Within hybrid DFT (HSE06), ZnSeBr (space group P2/m) is found to have a computed E$_{g}$^dir of 2.64 eV and a bandgap calculated with spin–orbit coupling (SOC) of 2.52 eV.
V2FeRuAs2 (space group Pm) was studied in DFT (r2SCAN), where its net spin moment equals 0.0 μ_B/atom.
Within r²SCAN+rVV10, lanthanum zirconium antimonide (La$_{3}$ZrSb$_{5}$) (space group P6$_{3}$/mcm) is found to have an unscreened Drude plasma frequency ħω_p of 3.14 eV, a minimum unscreened plasma energy over polarizations of 1.92 eV, a position of the lowest plasmon resonance of 14.52 eV, a percentage of solar radiation absorbed by an opaque slab of 50 %, a visible transmittance T$_{vis}$ at a film thickness of 10 nm of 25 % and a width of the photon-energy range with hyperbolic dispersion of 0.00 eV.
Within DFT (r2SCAN), intermetallic Hf$_{4}$CoAu (space group P4/mmm) is found to have a K$_{0}$ of 137 GPa.